Simulation summary

Cd-substituted Pbca HfO2 (antipolar orthorhombic), Cd/(all cations) = 9.38%, compensating O vacancy site fraction = 4.69%, cell and ions relaxed to zero stress, single Hf29Cd3O61 SQS cell | LDA (remark: not checked against measurements) | E − E_Pca2_1 -11.7 meV per formula unit
amorphous In-Ga-Zn-O (In:Ga:Zn = 3:2:1), O atom (bonded to 2 In and 1 Ga; to 2 In, 1 Ga and 1 Zn without the defect; 2.56 Å from the defect) at interstitial H (charge -1; as H on metal; nearest metals Ga at 1.8 Å, In at 2.0 Å, Zn at 2.4 Å, In at 2.5 Å and Ga at 2.8 Å) | HSE06 on r2SCAN geometries (remark: such values missed their lab check; a learned potential made the glass; usually not the lowest form at this charge; includes a lasting rearrangement of the glass) | ¹⁷O NMR quadrupolar coupling parameter C_Q 3.46 MHz
clean Rh(111), surface Rh atom (bonded to 9 Rh, and to O of the adsorbate; 0.1 Å above the adsorbate-free surface's top heavy atom) beside the adsorbed product of the step MoO2Cl* → MoO2* + Cl* (earlier: MoO2Cl2 dissociates at its bond to Cl), θ = 1.01 nm⁻² | r2SCAN ΔSCF on r2SCAN+rVV10 geometries (remark: its lab check passed, but had no case like this; the product may have lower forms) | Fermi-referenced Rh 3d5/2 XPS binding energy calibrated to a single measured peak 307.15 eV | ΔBE(Rh 3d5/2) vs. the substrate peak -0.07 eV | Rh 3d5/2 core-level shift excluding final-state screening, relative to the same line of the substrate -0.16 eV | final-state contribution to the Rh 3d5/2 core-level shift relative to the substrate peak 0.09 eV
C adatom on freestanding monolayer 1T-PtSe2 | rev-vdW-DF2 (remark: depends on the cell's size; the same atoms are lower as another defect; not checked against measurements) | binding energy of the free neutral atom to the sheet (positive if bound) 3.78 eV
Al(N(CH3)2)3(ad) + RhCl(PF3)2(ad) → Al(N(CH3)2)3Cl(ad) + Rh(PF3)2(ad) on RhAl(110) (Al/Rh-terminated) | harmonic transition-state theory on optB88-vdW//rev-vdW-DF2 (remark: the same calculation in rev-vdW-DF2 missed its lab check on barriers; the saddle is only one stage's, and another may be higher; a much lower path may exist; DFT didn't follow the whole path) | 200 °C forward rate constant per site at unit coverages, log10(k/s⁻¹) -12.6 | 300 °C forward rate constant per site at unit coverages, log10(k/s⁻¹) -8.4 | 400 °C forward rate constant per site at unit coverages, log10(k/s⁻¹) -5.4 | log10 of the reverse rate coefficient in s⁻¹ per surface site at 300 °C, for unit coverages of the reacting species -11.7
amorphous SiO2 with 4.1 OH per nm², MoOF4 adsorbed on a full inhibitor layer of acetic acid (bound by AcOH + OH* → C2H3O2* + H2O; 3.4 per nm²), 1.45 nm² cell, gas at 10 Pa | transition-state theory on HSE06-D3(BJ)//r2SCAN+rVV10 (remark: not checked against measurements; one patch of a glass that a learned potential made; the slab has a lower form; with estimated vibrations) | log10 of the equilibrium site occupancy (fraction of sites) by the intact molecule at 400 °C, neglecting reactions -6.3
ZrO2 (space group Pca21), interstitial Ni | r2SCAN with HSE06 band edges (remark: a lower state may be missing; less sure for a partly filled d or f shell; the host's gap may be too narrow) | charge-state transition level (+1/0) referenced to the VBM 3.79 eV | charge-state transition level (+1/0) under the CBM 1.70 eV | charge-state transition level (0/-2) referenced to the VBM 4.60 eV | charge-state transition level (0/-2) under the CBM 0.90 eV
hydrogen-passivated silicon (110) surface outside the reaction site, reaction Cl* + H* → HCl(g) (recombinative desorption) at two top atoms that surface each other across a trough (Si-Cl and Si-H), 1.25 nm² slab cell | transition-state theory on rev-vdW-DF2//r2SCAN+rVV10 (remark: r2SCAN+rVV10 missed its lab check on barriers; the products lie above the transition state) | log10 of the rate constant in s⁻¹ at 400 °C -6.0 | log10 of the rate constant in s⁻¹ at 600 °C -1.4 | log10 of the rate constant in s⁻¹ at 800 °C 1.5 | log10 of the rate constant in s⁻¹ at 1000 °C 3.5
BN (space group F-43m), F diffusing interstitially, path: the lowest for long-range travel, charge -1 | r2SCAN (remark: depends on the cell's size; not checked against measurements) | diffusion barrier at -1.5% volume change under isotropic (hydrostatic) strain 1.297 eV | diffusion barrier at +1.5% volume change under isotropic (hydrostatic) strain 1.153 eV | lowest migration barrier over all orientations under -2% biaxial strain in the (001) plane 1.311 eV | lowest migration barrier over all orientations under +2% biaxial strain in the (001) plane 0.983 eV | minimum hopping barrier among orientations at ε = -1% under uniaxial stress σ ∥ [110] 1.021 eV | minimum hopping barrier among orientations at ε = +1% under uniaxial stress σ ∥ [110] 0.924 eV
MoCl5 adsorbed on an amorphous Si3N4 surface carrying 4.3 NH2 and 4.3 NH groups per nm², associative (non-dissociative) adsorption at 0.86 nm⁻² | HSE06-D3//r2SCAN+rVV10 (remark: not checked against measurements; one small patch, and a learned potential made the glass; the surface is metastable, as it has a lower form) | electronic adsorption energy ΔE_ads, exothermic negative -1.81 eV
rutile TiO2 with 1 Be for Ti and 2 Ta for Ti in 16 formula units, lowest arrangement found, stress-free, space group Cm, the ideal rutile cell's axes a ≤ b | LDA (remark: the same calculation in PBEsol on the r2SCAN+rVV10 structure missed its lab check; the rutile cell is partly reconstructed; the rutile cell can't hold a distortion that may lower it) | a-axis high-frequency permittivity ε∞ 6.69 | high-frequency relative permittivity ε∞ in the b direction 6.77 | electronic (ion-clamped) permittivity along c 7.75
gaseous Al(C2H5)(CH3)Cl | ωB97X-D3(BJ) | electric dipole magnitude 2.17 D
reaction C2* → 2 C* on Co/Si-terminated CoSi(100) precovered with 15.4 Si per nm², simulation cell of 1.17 nm² in the surface plane | r2SCAN+rVV10//rev-vdW-DF2 (remark: the same calculation in rev-vdW-DF2 missed its lab check on clean surfaces' barriers; the surface itself rearranges; the layer rearranges into a higher form than its reference, and a lower one may exist; the slab's lower magnetic state isn't used) | reaction barrier measured from the adsorbed reactant 1.34 eV | reverse activation energy relative to the separately adsorbed products 2.15 eV | ETS(covered) − ETS(clean), both relative to the gas phase -1.25 eV
ScF3(100) at its sixfold site, reaction Sc* + F* + Hacac(g) → Sc(acac)* + HF(g) at a top Sc atom (originally bonded to 6 F), 1.62 nm² cell | ωB97M-V//r2SCAN+rVV10 (remark: not checked against measurements) | reaction energy for uptake of the ligand -0.99 eV
wurtzite AlN (space group P63mc), Re on Al's site | r2SCAN | nearest-neighbour Re–N distance, charge state +3 1.87 Å | Re off-site displacement, q = +3 0.08 Å | nearest-neighbour Re–N distance, charge state +2 1.93 Å | Re off-site displacement, q = +2 0.11 Å | nearest-neighbour Re–N distance, charge state +1 1.93 Å | Re off-site displacement, q = +1 0.27 Å
monoclinic (P21/c) ZrO2 with N on 3.12% of the anion sites and H on 3.12% of the anion sites, stress-free, Zr32O60N2H2 cell | PBEsol (remark: not checked against measurements) | pseudocubic short-axis length 5.140 Å | intermediate pseudocubic lattice parameter 5.201 Å | longest pseudocubic lattice parameter 5.303 Å
VAl3 (space group I4/mmm), vanadium self-interstitial, TiAl3 prototype, Pearson symbol tI8 | r2SCAN (remark: not checked against measurements; a lower path may exist; uses lower magnetic states in which it wasn't relaxed) | migration volume ΔVm along [001] 1.8 Å³ | ν* (Vineyard), ∥ c 77 THz | magnitude of the imaginary frequency at the saddle point along c 3.5 THz
bare monoclinic HfO2(-111), C atom (bonded to 4 F) of intact adsorbed CF4, coverage 0.76 per nm² | PBEsol ΔSCF on r2SCAN+rVV10 geometries (remark: not checked against measurements; less sure, as electrons probably drifted into a level that the hole pulls down) | ΔEB(C 1s) relative to C bound to 4 F in CF4(g) -0.51 eV
β-Ga2O3, Be(Ga), 1 × 10²⁰ defects per cm³ on tetrahedral gallium sites, each of charge -1, excluding scattering by free electrons and holes | HSE06 (partly with r2SCAN force constants) + T-matrix and Boltzmann transport (remark: the same calculation in r2SCAN missed its lab check on dopants that give free carriers; the defect's scattering is probably a little low; the change in the bonds probably reaches beyond the atoms calculated; the longest shear waves are probably too slow) | average rate of phonon scattering by defects at 1 THz from bond-stiffness changes alone 0.072 ns⁻¹
insertion reaction SiH(CH3)3 + SiHCl → CH3Si(CH3)2SiH2Cl in the gas phase | CCSD(T)//ωB97X-D3(BJ) | ΔrH(298 K) -184.0 kJ mol⁻¹
amorphous hydrogenated silicon carbonitride (a-SiCN:H) containing 39 at.% hydrogen (Si36N22C28H54 model), one triplet O2 molecule, most stable site in a single supercell, center 2.89 Å from the nearest unperturbed host atom, shortest guest–host distance d(O–H) = 2.73 Å | r2SCAN on r2SCAN+rVV10 geometries (remark: not checked against measurements; the glass is a bond-switching model; the search can miss sites where the gas takes an electron or reacts) | E_sol (vs. free gas, < 0 if bound) -0.10 eV
decomposition of surface-bound CNH2 to surface-bound CNH and hydrogen adatom on Mo(110) | optB88-vdW//rev-vdW-DF2 (remark: the same calculation in rev-vdW-DF2 missed its lab check) | reaction barrier measured from the adsorbed reactant 1.17 eV
clean Ru(0001), Se atom (bonded to 3 Ru of the surface) of reacted H2Se (split into Se (on Ru) and 2 × H (on Ru)), θ = 0.99 nm⁻² | RPBE ΔSCF on r2SCAN+rVV10 geometries (remark: its lab check passed, but had no case like this; its calibration, in a metal, may not carry over; other products may be lower) | Fermi-referenced Se 3d5/2 XPS binding energy calibrated to a single measured peak 53.82 eV
Mn at the coincidence interface of Ir(111) with Ti-terminated TiN(111), one solute atom per 1.02 nm², matched at 16:13 surface cells, rotated by 13.9°, TiN strained by 0.8% and 0.8% | PBEsol (remark: the same calculation in r2SCAN missed its lab check; an idealized interface, with no sites tried inside the TiN; the conductor would break within itself first) | solute-induced change in the work of separation per solute atom in the Rice-Wang model, solute on the TiN side after fracture (negative = embrittling) 1.68 eV